Simulation summary

r²SCAN+U gives MnFeF6 (P-3) a V/N of 15.0 Å3/atom. HSE06 predicts that LiBeN (I-4m2) has a computed Eg of 1.89 eV.